Calculated properties

Task: estimate the r2SCAN meta-GGA result for the Si supercell containing 1 B, 1 O and 1 H with 2 host Si missing (model 016681).
Answer: energy relative to the initial configuration -0.41 eV